Simulation summary

Calculations on ReNbS₂Se₂ (space group P3m1) with PBE yield a D(E) averaged from about 0.2 eV below to about 0.2 eV above E_F of 0.728 states/eV per atom, a spin polarisation of the electronic states near the Fermi level of 10.75 % and a maximum local spin moment of 0.226 μ_B.
With r2SCAN+rVV10, we obtain for Fe2Co2PdNi3 (space group Pmm2) (+3% biaxial strain in the (001) plane) a D(E) averaged from about 0.2 eV below to about 0.2 eV above E_F of 0.575 states/eV per atom, a spin polarisation of the electronic states near the Fermi level of -57.05 % and a maximum local spin moment of 3.212 μ_B.
Calculations on Ni2GeSi (space group P21) (+1.2% biaxial strain in the (001) plane) with LDA yield a D(E) averaged from about 0.2 eV below to about 0.2 eV above E_F of 0.367 states/eV per atom.
With PBE, we obtain for VTiZrN₃ (space group P3m1) a D(E) averaged from about 0.2 eV below to about 0.2 eV above E_F of 0.499 states/eV per atom.
Calculations on Ag3Cu2NiSn2 (space group Pmm2) (-2.25% biaxial strain in the (001) plane) with r2SCAN+rVV10 yield a D(E) averaged from about 0.2 eV below to about 0.2 eV above E_F of 0.329 states/eV per atom.
With LDA, we obtain for HfTiCN (space group R3m) ([11̄00]–[0001] shear strain: +0.75%) a D(E) averaged from about 0.2 eV below to about 0.2 eV above E_F of 0.300 states/eV per atom and a mean Fermi speed of 6.610 10⁵ m/s.
Calculations on InAuNiZr₂ (space group Cmmm) with PBEsol (remark: doubtful: the k-mesh, or the interpolation on it, may be too coarse) yield a D(E) averaged from about 0.2 eV below to about 0.2 eV above E_F of 0.579 states/eV per atom.
Calculations on NiRu (space group R3̄m) ((0001) biaxial strain, ε_∥ = +1.6%, ε_⊥ = 0) with PW91 yield a D(E) averaged from about 0.2 eV below to about 0.2 eV above E_F of 1.498 states/eV per atom, a mean Fermi speed of 3.417 10⁵ m/s, an E_strain of 12.05 meV atom⁻¹ and an avg. in-plane stress (+ = tension) of 9.005 GPa.
With PBE, we obtain for cubic zirconium(IV) carbide a D(E) averaged from about 0.2 eV below to about 0.2 eV above E_F of 0.152 states/eV per atom, a mean Fermi speed of 5.623 10⁵ m/s, a G_VRH of 165.2 GPa, an E_Hill of 399.8 GPa, a second-order elastic constant C11 of 470.6 GPa and a second-order elastic constant C12 of 109.5 GPa. Measurements on it find a shear modulus of 170 GPa (single crystal), a Young's modulus of 390 GPa (cubic, 300 to 700 K), a C11 of 472 GPa (rock salt, single crystal) and a C12 of 98.7 GPa (single crystal, 298 K, carbon-deficient, ZrC0.89 to ZrC0.94).
Calculations on Ca₂OsNaO₆ (space group Fm3̄m) with PBE yield a D(E) averaged from about 0.2 eV below to about 0.2 eV above E_F of 0.457 states/eV per atom, a spin polarisation of the electronic states near the Fermi level of 28.62 % and a maximum local spin moment of 0.334 μ_B.
Calculations on ordered Ta₀.₅Nb₀.₅N (space group P6̄m2) (biaxial ε_∥ = -3.6%, (0001) plane) with r2SCAN yield a D(E) averaged from about 0.2 eV below to about 0.2 eV above E_F of 0.040 states/eV per atom.
With rev-vdW-DF2, we obtain for PbGe₂Si₂ (space group R3m) (at p = 1 GPa) a D(E) averaged from about 0.2 eV below to about 0.2 eV above E_F of 0.084 states/eV per atom.
With SCAN, we obtain for ScTiAl2O6 (space group R3) a D(E) averaged from about 0.2 eV below to about 0.2 eV above E_F of 0.441 states/eV per atom, a spin polarisation of the electronic states near the Fermi level of 100 % and a maximum local spin moment of 0.885 μ_B.
Calculations on IrRe₃ (space group I4/mmm) (biaxial ε_∥ = +1%, (001) plane) with MS2 yield a D(E) averaged from about 0.2 eV below to about 0.2 eV above E_F of 0.762 states/eV per atom and a mean Fermi speed of 5.584 10⁵ m/s.
Calculations on Sn₂NS (space group P4/mmm) with PBEsol yield a D(E) averaged from about 0.2 eV below to about 0.2 eV above E_F of 0.634 states/eV per atom, a G_VRH of 29.82 GPa, an E_Hill of 79.06 GPa, a second-order elastic constant C11 of 116.3 GPa, a second-order elastic constant C12 of 74.35 GPa and a second-order elastic constant C13 of 41.75 GPa.
With vdW-DF-cx, we obtain for ordered Si₀.₅Ge₀.₁₂₅Sn₀.₃₇₅ (space group Cm) (-1% [100] uniaxial strain) a D(E) averaged from about 0.2 eV below to about 0.2 eV above E_F of 0.031 states/eV per atom.
Calculations on Ti4ZnPbC2 (space group P-6m2) with r2SCAN yield a D(E) averaged from about 0.2 eV below to about 0.2 eV above E_F of 0.397 states/eV per atom.
With r2SCAN, we obtain for copper(II) sulphide (space group P6₃mc) a D(E) averaged from about 0.2 eV below to about 0.2 eV above E_F of 0.758 states/eV per atom and a mean Fermi speed of 4.383 10⁵ m/s.
With AM05, we obtain for Pd (space group Fm-3m) a D(E) averaged from about 0.2 eV below to about 0.2 eV above E_F of 2.098 states/eV per atom, a mean Fermi speed of 2.924 10⁵ m/s, a second-order elastic constant C11 of 252.1 GPa and a second-order elastic constant C12 of 191.0 GPa. When it is measured, the C11 is 226.2 GPa (280 K) and the C12 is 176.1 GPa (fcc, 0 K).
With PBE, we obtain for NiPt₂Ge₂ (space group Amm2) (at p = 2.5 GPa) a D(E) averaged from about 0.2 eV below to about 0.2 eV above E_F of 0.423 states/eV per atom.
With PBEsol, we obtain for Re₃C (space group Cmcm) (at p = 6 GPa) a D(E) averaged from about 0.2 eV below to about 0.2 eV above E_F of 0.295 states/eV per atom.
With BLYP, we obtain for Cu₂Co₃ (space group P3̄m1) (uniaxial ε_[0001] = +3.6%, ε_⊥ = 0) a D(E) averaged from about 0.2 eV below to about 0.2 eV above E_F of 0.700 states/eV per atom, a spin polarisation of the electronic states near the Fermi level of -53.61 % and a maximum local spin moment of 1.567 μ_B.
With revPBE+D3(BJ), we obtain for AlB₃N₃As (space group P3m1) (at p = 2 GPa) a D(E) averaged from about 0.2 eV below to about 0.2 eV above E_F of 0.210 states/eV per atom.
Calculations on MoSnSe₄ (space group P3̄m1) with LDA (remark: doubtful) yield a D(E) averaged from about 0.2 eV below to about 0.2 eV above E_F of 0.296 states/eV per atom.